DFT results

When La$_{2}$ZnSiO$_{6}$ [R$\bar{3}$] is calculated with HSE06, the computed band gap is 5.72 eV.
When CoIr7 [Fm-3m] is calculated with HSE06, the computed band gap is 0.00 eV.